Task: estimate the r²SCAN+rVV10 result for LiPbP (lithium lead phosphide) (space group R$\bar{3}$m, #166).
Answer: electric field gradient V$_{zz}$ at Li -0.03 ×10²¹ V/m², (V$_{xx}$ − V$_{yy}$)/V$_{zz}$ at the Li site 0.00, Li quadrupolar coupling magnitude 0.029 MHz, frequency of the uppermost Li NQR line 0.014 MHz, electric field gradient V$_{zz}$ at Pb -13.8 ×10²¹ V/m² and (V$_{xx}$ − V$_{yy}$)/V$_{zz}$ at the Pb site 0.00

Q: What does r²SCAN+U give for Pb$_4$FeSb$_3$O$_{13}$ (space group R3m, #160)?
A: The average Bader volume of Pb is 21.1 Å3, the average Bader volume of Fe is 7.8 Å3, the average Bader volume of Sb is 9.0 Å3 and the average Bader volume of O is 13.2 Å3.

Task: estimate the r²SCAN result for SrZn11Al (space group C2/m).
Answer: ρλ along the worst axis 21.5 ×10⁻¹⁶ Ω m²

Task: estimate the r²SCAN result for La$_2$CuAs$_3$O (space group Pnma, #62).
Answer: 5d-projected local density of states at the Fermi level per eV per lanthanum atom 0.052, 4f-projected local density of states at the Fermi level per eV per lanthanum atom 0.025, 3d-projected local density of states at the Fermi level per eV per copper atom 0.085, 4s-projected local density of states at the Fermi level per eV per arsenic atom 0.014, 4p-projected local density of states at the Fermi level per eV per arsenic atom 0.14 and 2p-projected local density of states at the Fermi level per eV per oxygen atom 0.003

Task: estimate the r²SCAN+rVV10 result for Tl$_2$Ce$_2$MnS$_6$ (thallium cerium manganese sulfide) (space group C2/m, #12).
Answer: shortest Mn–S bond length 2.57 Å, shortest Ce–S bond length 2.72 Å and shortest Tl–S bond length 3.17 Å

Task: estimate the r²SCAN+rVV10 result for monochlorogermane (space group Cmc2$_1$, #36).
Answer: bulk modulus B 9 GPa

Q: What does r²SCAN give for lead(II) titanate (space group P2/c, #13)?
A: The bulk modulus B is 48 GPa.
Experiment gives PbTiO3 (tetragonal perovskite, P4mm) a bulk modulus of 82.4 GPa (powder, 298 K, Birch-Murnaghan fit, K0' fixed at 4, diamond-anvil X-ray diffraction).

Task: estimate the r²SCAN shifted to the HSE06 gap result for KNaTeO3 (space group P-3, trigonal).
Answer: n(E ⊥ c) at 589 nm 1.82 and index of refraction along c at a wavelength of 589 nm 1.70

Task: estimate the r²SCAN result for Ba$_2$AgIn$_3$Sn$_4$ intermetallic (space group P$\bar{4}$m2, #115).
Answer: hyperbolic bandwidth 0.37 eV and mean imaginary part of the interband dielectric function from 800 to 2500 nm 22

Task: estimate the r²SCAN result for Y$_4$PtAsSe$_2$ (space group P2/m, #10).
Answer: 46 component of the elastic stiffness tensor in Voigt notation 17.4 GPa

Task: estimate the r²SCAN result for Ac3PdO6 (space group P-1).
Answer: electron DOS effective mass 11 m_e, conduction band effective density of states N$_c$ at 300 K 9e+20 cm⁻³, separation between the lowest conduction band and the next one of the same spin 1.91 eV, hole eff. mass 5.9 m_e, DOS effective mass m*$_{DOS}$ (holes) 5.7 m_e and 300 K effective density of valence-band states N$_V$ 3.4e+20 cm⁻³

Task: estimate the r²SCAN+rVV10 shifted to the HSE06 gap result for Rb$_7$O$_2$Br$_3$ (space group I4/mmm, #139).
Answer: n(0) 1.64, ion-clamped dielectric constant 2.70, refractive index at 589 nm 1.69, optical birefringence (λ → ∞) 0.027, optical birefringence at 589 nm 0.121 and absorption threshold for vertical transitions at α = 1 μm⁻¹ 2.00 eV